DFT results

Task: estimate the r²SCAN+rVV10 result for monoclinic (P21/c) Hf0.5Zr0.5O2 with Ca on 3.12% of the cation sites and compensating vacancies on 1.56% of the O sites (clamped to the polar phase's (111) plane at -1% biaxial strain, in its own lowest orientation, one quasi-random Zr16Hf15CaO63 cell) (remark: the monoclinic phase is strongly distorted).
Answer: mean Bader charge of Ca 1.58 e, mean Bader charge of Hf 2.72 e, mean Bader charge of Zr 2.69 e and mean Bader charge of O -1.36 e

Task: estimate the rev-vdW-DF2 result for 1,3-butadiene adsorbed on bare Cu(111) (coverage 1.14 per nm², intact).
Answer: shortest bond from adsorbate C to surface Cu 2.21 Å

Q: What does rev-vdW-DF2 give for the reaction CH3CH2C* → CH3CHC* + H* on Ir(211) (remark: this method missed its lab check)?
A: The activation barrier from the adsorbed reactant is 0.47 eV.

Task: estimate the r²SCAN with HSE06 band edges result for As on O's site in cubic SrTiO3 in Pm-3m (remark: an unsure finite-size correction; the host's gap is unsure; this method missed its lab check).
Answer: transition level above valence band (+5/+3) 2.06 eV and transition level below conduction band (+5/+3) 1.27 eV

Task: estimate the LAK + Boltzmann transport with a constant mean free path result for Cs5Cd2Tl11 in Amm2 (r2SCAN structure, axes a < c < b) (remark: not checked against measurements).
Answer: transverse orbital magnetoresistance Δρ/ρ (averaged over three axes, with field times mean free path at 100 T nm) 4.8 %, transverse orbital magnetoresistance Δρ/ρ (averaged over three axes, with field times mean free path at 1000 T nm) 100 %, longitudinal orbital magnetoresistance Δρ/ρ (averaged over three axes, with field times mean free path at 100 T nm) 2.6 % and longitudinal orbital magnetoresistance Δρ/ρ (averaged over three axes, with field times mean free path at 1000 T nm) 25 %

Task: estimate the r²SCAN+rVV10//rev-vdW-DF2 result for SiF$_2$N(CH$_3$)$_2$* → N(CH$_3$)$_2$* + SiF$_2$* on Si-terminated PtSi(011) (lattice parameters b < a < c) (remark: not checked against measurements).
Answer: reaction energy (each species adsorbed separately) 0.31 eV

Task: estimate the scalar-relativistic MP2 result for an isolated C⁰–Ru⁰ atom pair (head-on approach along the lowest potential curve found, at the stated c.m. energy) (remark: not checked against measurements).
Answer: distance of closest approach (at 3000 eV) 0.2599 Å

Q: What does r²SCAN + T-matrix and Boltzmann transport give for aluminum-site carbon (C$_\text{Al}$) in zinc-blende AlAs (charge-neutral, 1 unpaired spin) (remark: this method missed its lab check; leaves out scattering by the defect's spin or reorientation; the change in the bonds probably reaches beyond the atoms calculated)?
A: The threshold defect concentration (lowering the lattice thermal conductivity at 300 K by 10%) is 8.9e+18 cm⁻³ and the threshold defect concentration (lowering the lattice thermal conductivity at 300 K by 50%) is 1.1e+20 cm⁻³.